With r²SCAN, we obtain for Ca2MgPd4Ge3 [P-4m2] a volume-normalized absorption cross section of a small nanosphere in water (400–700 nm) of 33 μm²/μm³ and a volume-normalized absorption cross section of a small nanosphere in water (700–1350 nm) of 5.5 μm²/μm³.